1. KVSe2 (space group P63/mmc), (11-20) surface, 6.9 Å film: MACE-MPA-0+D3(BJ) (machine-learned potential) (remark: doubtful: the cells may differ in a second way, such as a distortion that only some of them made, so their differences needn't come from the stated change) surface energy 0.59 J/m²
2. Ta2CSeTe (space group P3m1), sheet, 1 layer: GGA-PBEsol density of states N(E) averaged over approximately E$_{F}$ ± 0.2 eV 0.191 states/eV per atom
3. TiHf$_{5}$C$_{5}$N (space group P2/m, no. 10): r2SCAN-L density of states N(E) averaged over approximately E$_{F}$ ± 0.4 eV 0.160 states/eV per atom
4. Y3Zr2N4 (space group P-3m1): HSE12s density of states N(E) averaged over approximately E$_{F}$ ± 0.4 eV 0.335 states/eV per atom
5. CaAg$_{2}$Zn$_{2}$ (space group I4/mmm, no. 139), (100) surface, 4.1 Å thick: r²SCAN surface energy 0.83 J/m²
6. GdTlS$_{2}$ (space group R$\bar{3}$m, no. 166), point defect $\mathrm{P_{S}}$, P doping level: 25%: AM05+U+SOC (remark: doubtful) net spin magnetization integrated over the cell 13.92 μ_B, maximum local spin moment 6.851 μ_B, maximum absolute local orbital moment 0.008 μ_B
7. ScBi$_{3}$O$_{6}$ (space group P2$_{1}$/c, no. 14), (010) surface, 6.2 Å thick: HSE12s calculated E$_{g}$^dir 3.545 eV
8. Zr$_{4}$Ir$_{3}$PtGa$_{2}$Al$_{2}$ (space group Imm2, no. 44): PET-OMAD-S (machine-learned potential) atomic volume 17.0 Å³ per atom